- reaction MoCp2Cl2* → Mo(cyclo[CCHCHCHCH])CpCl2* + H* on Mo(110) precovered with 9.1 NH per nm², 1.75 nm² cell: RPBE//rev-vdW-DF2 (remark: the layer has a lower arrangement that the search missed; the layer rearranges into a higher form than its reference, and a lower one may exist; the barrier may be too low, as DFT didn't follow the whole path; it binds differently on the clean surface) transition-state destabilization relative to the clean surface, both energies referenced to the gas (positive = less stable) 2.38 eV
- CC(O)O* → CO2* + C* on O-precovered Ru(10-15) (14.8 O/nm²), 1.35 nm² cell: rev-vdW-DF2 (remark: this method missed its lab check on clean surfaces' barriers; the layer rearranges into a higher form than its reference, and a lower one may exist; the search may have missed a lower arrangement of the layer; it binds differently on the clean surface) transition-state destabilization relative to the clean surface, both energies referenced to the gas (positive = less stable) 3.27 eV